formula & symmetry & system & method & remark & surface formation energy [J/m²] & experiment \\
\hline
PdBaO$_3$(10$\bar{1}$0) surface & P6$_3$mc & thickness t = 9.8 Å & r²SCAN+D3(BJ) & - & 0.71 & - \\
GaNiRuMg(110) surface & F$\bar{4}$3m & thickness t = 8.4 Å & DFT-PBEsol & - & 1.75 & - \\
MgNi2Sb & Fm-3m & (110) surface, 4.3 Å film & DFT-HSE06 & doubtful: it includes the strain energy of another functional's geometry & 0.84 & - \\
Al$_5$Ni$_2$(001) surface & C2/c & thickness t = 13.2 Å & HSE03 & doubtful: it includes the strain energy of another functional's geometry & 1.71 & - \\
rhombohedral Ti$_2$WMoC$_4$(11$\bar{2}$0) & R3m & 7.6 Å thick film & r²SCAN+rVV10+SOC & doubtful: it includes the strain energy of another functional's geometry & 3.32 & - \\
Zn$_2$CdTe$_3$(010) surface & Imm2 & thickness t = 19.7 Å & HISS & doubtful: it includes the strain energy of another functional's geometry & 0.30 & - \\
TiPo & P63/mmc & (10-10) surface, 6.4 Å film & rev-vdW-DF2 & doubtful: it includes the strain energy of another functional's geometry & 0.29 & - \\
D019 Ir$_3$W(0001) surface & - & thickness t = 6.6 Å & BLYP & - & 1.86 & - \\
Cu$_4$Au(110) surface & I4/m & thickness t = 16.5 Å & r²SCAN+SOC & doubtful: it includes the strain energy of another functional's geometry & 1.70 & Cu0.8Au0.2 (alloy): mean surface energy = 1.16 J/m² (1123 K) \\
MoTaB(001) surface & Cmcm & thickness t = 7.9 Å & rev-vdW-DF2 & doubtful: it includes the strain energy of another functional's geometry & 3.85 & - \\
InAu$_4$Pd(100) surface & C2/m & thickness t = 17.4 Å & DFT (LDA) & doubtful: it includes the strain energy of another functional's geometry & 1.64 & - \\
Rh$_2$CaGe$_2$(100) surface & P4/nmm & thickness t = 6.3 Å & SOGGA & doubtful: it includes the strain energy of another functional's geometry & 1.38 & - \\